Computed values

Task: estimate the DD-r²SCAN result for the Li–Hf complex (Li_Zn–Hf_In) in InGaZnO4 (IGZO) (space group P2/m) (cation-ordered cell, minimum-energy defect configuration for every charge state) (remark: the supercell may bias an open shell's anisotropy; not checked against measurements).
Answer: algebraically smallest eigenvalue of P_ij, the elastic dipole tensor, in the +1 charge state with E_F at the valence-band edge (positive if the crystal expands) -2.6 eV, elastic dipole P_mid (intermediate eigenvalue, positive for outward expansion of the crystal), charge +1, E_F = VBM -0.5 eV and largest eigenvalue of the defect force-dipole tensor at charge +1, with the Fermi level at the valence band edge (positive when the defect expands the lattice) 0.4 eV

Q: What does r²SCAN give for the H–Ge complex (H_i–Ge_Si) in low quartz (silica) (charge -1, C1 symmetry, local vibrational mode: the 2nd highest of 2, a bend or wag of H across its bond to O, in a phonon gap) (remark: the structure may be metastable in r2SCAN)?
A: The fraction of the mode's kinetic energy localized on the defect's H atom is 0.46, the mode kinetic energy fraction on O at 0.98 Å from the defect's H is 0.29, the fractional contribution to the mode kinetic energy from a Si atom in the neighbourhood of the defect is 0.14 and the vibration angle of the defect's H atom with respect to the c-axis is 68 °.